Calculated properties

HISS gives the (11-20) surface of SrMgGa4 in P-6m2 (11.0 Å film) an electronic DOS in a window of about ±0.2 eV centered on the Fermi energy of 0.384 states/eV per atom.